Hf6CO2 in P-31m, No. 162 / HSE06 / theoretical band gap: 0.0 eV
La4Ge3 in I-43d, No. 220, neutral La self-interstitial (La_i), La-rich case, periodic cell with 28 atoms / PBEsol / formation energy: 1.7 eV
MoSSe, atomically thin sheet / PBEsol / electron affinity: 4.0 eV
PtPdAgB in R3m, No. 160, neutral Pd-on-Ag antisite (Pd_Ag), 28-atom host supercell / r2SCAN / density of states within about 0.4 eV of the Fermi level: 0.262 states/eV per atom
BaMg6Ga4 in P-6m2, neutral Mg-on-Ga antisite (9-fold site), 33-atom cell, from the pure elements / SCAN+rVV10 (remark: doubtful: it includes the strain energy of another functional's geometry) / formation energy: 1.5 eV
In3Al4P4Sb3 in R3m, No. 160, neutral Al self-interstitial (Al_i), 42-atom cell, μ_i = μ_i(pure element) / HSE06 (remark: doubtful: it includes the strain energy of another functional's geometry) / formation energy: 1.8 eV
ZrMo2O8 in C2/m, No. 12 / PBEsol / lattice constant a: 9.807 Å / lattice constant b: 5.985 Å / density: 3.778 g/cm³ / mean distance to the nearest neighbour: 1.795 Å / β of the conventional cell: 97.95 ° / mean distance from Mo to its 4 nearest neighbours: 1.776 Å; vs experiment: ZrMo2O8 (monoclinic, C2/c): density = 4.771 g/cm³ (powder, X-ray density, X-ray diffraction)
Sr2CuPAs in Cmc21 / HSE06 / density of states within about 0.4 eV of the Fermi level: 0.327 states/eV per atom
Ta5Al3 in Cmmm, In substituting for Al (next to 4 Al and 8 Ta), 1 in 12 / r2SCAN+rVV10 / substitution energy: 0.9 eV
BaSiP2O8 in C2/m, No. 12, Sn substitutional on P (Sn_P), 1 out of 8 / PBEsol (remark: doubtful: the cell isn't fully relaxed) / theoretical widest gap near the Fermi level: 4.026 eV / theoretical gap between filled and empty levels: 0.000 eV
MnPd5As in P4/mmm, No. 123 / HISS / density of states within about 0.4 eV of the Fermi level: 0.216 states/eV per atom / spin polarisation near the Fermi level: 18.46 % / largest spin moment on one atom: 4.625 μB
YMnCrSi2 in I-4m2, No. 119, Cu substitutional on Mn (Cu_Mn), 1 out of 5 / PBEsol / density of states within about 0.4 eV of the Fermi level: 0.780 states/eV per atom / spin polarisation near the Fermi level: -1.14 % / net spin moment of the cell: 1.674 μB / largest spin moment on one atom: 2.055 μB
In5AlAs4Sb2 in P1, Sn substituting for Sb (next to 1 Al and 3 In), 1 in 4 / r2SCAN / substitution energy: 1.0 eV
HfNb2Te6 in C2/m, No. 12 / rVV10 (remark: without LO-TO splitting) / highest zone-center phonon frequency: 227 cm-1
Hg3SSe2 in Cm, Zn substituting for Hg (next to 1 S and 3 Se), 1 in 18 / PBEsol / theoretical gap between filled and empty levels: 0.000 eV
MgZn6O7 in Imm2, No. 44, neutral O monovacancy (V_O) (site 1 of 4), 28-atom cell, μ_i = μ_i(pure element) / SevenNet-0 (machine-learned potential) / formation energy: 5.4 eV
(100) RbNa2SbO4 surface in I-42m, No. 121, film 8.9 angstroms in thickness / r2SCAN / surface energy: 0.6 J/m2
(110) LaY2In3 surface in P4/mmm, No. 123, film 8.0 angstroms in thickness / PBEsol / theoretical band gap: 0.0 eV
Heusler HfNi2Ga / SevenNet-l3i5 (machine-learned potential) / formation energy: -0.6 eV/atom
SiC2N4 in Pn-3m, No. 224, Pt substitutional on Si (Pt_Si), 1 out of 8 / r2SCAN+D3(BJ)-ATM / net spin moment of the cell: 4 μB / largest spin moment on one atom: 1.498 μB
TiSe2 in P6_3/mmc, No. 194 / HSE06+D3(BJ) / density of states within about 0.4 eV of the Fermi level: 0.253 states/eV per atom
ZrPt6Zn5 in C2/m, No. 12, neutral Pt monovacancy (V_Pt) (next to 4 Pt, 7 Zn and 1 Zr), 36-atom cell, μ_i = μ_i(pure element) / HSE06 (remark: doubtful: it includes the strain energy of another functional's geometry) / formation energy: 2.1 eV
Y9Al3N2 in P-3m1, No. 164, neutral Al monovacancy (V_Al) (site 2 of 2), 28-atom host supercell / PBEsol / density of states within about 0.4 eV of the Fermi level: 0.804 states/eV per atom
Al5InGa2Sb4As4 in P1 / HISS+SOC / volume: 27 Å³/atom